According to DFT-LDA, W₃TaSi₃Ge in Pmm2 has a density of states within about 0.2 eV of the Fermi level of 0.520 states/eV per atom.